DFT results

Mg3ZnS4 (space group Pmn21), temperature: 300, mass of: Zn, mass: 24.3 | Boltzmann equation in the hybrid HSE06, with Zn's mass set to 24.3 | mean lattice thermal conductivity at 300 K by the Boltzmann equation in HSE06, with one element's mass changed 27.26 W/(m K) | lattice thermal conductivity in its best direction at 300 K by the Boltzmann equation in HSE06, with one element's mass changed 27.94 W/(m K) | lattice thermal conductivity in its worst direction at 300 K by the Boltzmann equation in HSE06, with one element's mass changed 26.84 W/(m K) | ratio of the best direction's lattice thermal conductivity to the worst's at 300 K by the Boltzmann equation in HSE06, with one element's mass changed 1.04 | mean lattice thermal conductivity with one isotope of each element at 300 K by the Boltzmann equation in HSE06, with one element's mass changed 28.71 W/(m K) | mean width of the phonons, as a share of their frequency, at 300 K by the Boltzmann equation in HSE06, with one element's mass changed 0.68 %